Simulation summary

KLaPdO3 in C2/m
functional: r2SCAN
centroid of the K-projected phonon DOS: 135 1/cm
centroid of the La-projected phonon DOS: 135 1/cm
centroid of the Pd-projected phonon DOS: 189 1/cm
centroid of the O-projected phonon DOS: 360 1/cm